{"compound": "CoIr2", "space_group": "Immm", "method": "DFT-r2SCAN", "mass per unit volume [g/cc]": 18.64, "ΔE vs. competing phases [meV/atom]": 47, "E_coh per atom [eV/atom]": 6.28, "DOS at the Fermi level [per eV per atom]": 1.11}
{"compound": "Co2AlSi2", "space_group": "P-3m1", "method": "DFT-r2SCAN", "mass per unit volume [g/cc]": 5.55, "ΔE vs. competing phases [meV/atom]": 31, "E_coh per atom [eV/atom]": 4.93, "DOS at the Fermi level [per eV per atom]": 0.28}
{"compound": "ZrAs2", "space_group": "I4/mcm", "method": "DFT-r2SCAN", "mass per unit volume [g/cc]": 6.73, "ΔE vs. competing phases [meV/atom]": 30, "E_coh per atom [eV/atom]": 4.74, "DOS at the Fermi level [per eV per atom]": 0.15}
{"compound": "ordered Zr0.25Ti0.75O2", "space_group": "Pca21", "method": "DFT-r2SCAN", "mass per unit volume [g/cc]": 4.75, "ΔE vs. competing phases [meV/atom]": 10, "E_coh per atom [eV/atom]": 6.96}
{"compound": "Al8CO4N4", "space_group": "P63mc", "method": "DFT-r2SCAN", "mass per unit volume [g/cc]": 3.33, "E_coh per atom [eV/atom]": 5.88, "DOS at the Fermi level [per eV per atom]": 0.018}
{"compound": "LiIrO4", "space_group": "Cmmm", "method": "DFT-r2SCAN", "mass per unit volume [g/cc]": 6.81, "ΔE vs. competing phases [meV/atom]": 99, "E_coh per atom [eV/atom]": 4.32}
{"compound": "Y17Zr20N40", "space_group": "R-3m", "method": "DFT-r2SCAN", "mass per unit volume [g/cc]": 6.14, "ΔE vs. competing phases [meV/atom]": 53, "E_coh per atom [eV/atom]": 6.77, "DOS at the Fermi level [per eV per atom]": 0.15}
{"compound": "ThTe2", "space_group": "Pnma", "method": "DFT-r2SCAN", "mass per unit volume [g/cc]": 8.42, "ΔE vs. competing phases [meV/atom]": -40, "E_coh per atom [eV/atom]": 4.91}
{"compound": "Mg2BeTe3", "space_group": "Cmc21", "method": "r²SCAN+rVV10", "mass per unit volume [g/cc]": 4.15, "ΔE vs. competing phases [meV/atom]": 29, "E_coh per atom [eV/atom]": 3.32}
{"compound": "LiBa24N8F23", "space_group": "Cm", "method": "r²SCANh", "mass per unit volume [g/cc]": 4.98}
{"compound": "Ti6TaPd9", "space_group": "P4/nmm", "method": "DFT-r2SCAN", "mass per unit volume [g/cc]": 9.49, "ΔE vs. competing phases [meV/atom]": 8, "E_coh per atom [eV/atom]": 5.13, "DOS at the Fermi level [per eV per atom]": 0.68}
{"compound": "Ti12O23", "space_group": "C2/m", "method": "DFT-r2SCAN", "mass per unit volume [g/cc]": 3.95, "ΔE vs. competing phases [meV/atom]": 9, "E_coh per atom [eV/atom]": 6.76, "DOS at the Fermi level [per eV per atom]": 0.15}
{"compound": "Ta3Sb5O16", "space_group": "P-1", "method": "DFT-r2SCAN", "mass per unit volume [g/cc]": 7.21, "E_coh per atom [eV/atom]": 5.57}
{"compound": "B7AsP6", "space_group": "R3m", "method": "DFT-r2SCAN", "mass per unit volume [g/cc]": 3.34, "ΔE vs. competing phases [meV/atom]": 17, "E_coh per atom [eV/atom]": 5.17}
{"compound": "ZnAl2SnP4", "space_group": "I-42m", "method": "DFT-r2SCAN", "mass per unit volume [g/cc]": 3.49, "ΔE vs. competing phases [meV/atom]": 3, "E_coh per atom [eV/atom]": 3.69}
{"compound": "KTlIn6Ga4O16", "space_group": "P2/m", "method": "DFT-r2SCAN", "mass per unit volume [g/cc]": 6.96, "ΔE vs. competing phases [meV/atom]": 46, "E_coh per atom [eV/atom]": 4.48}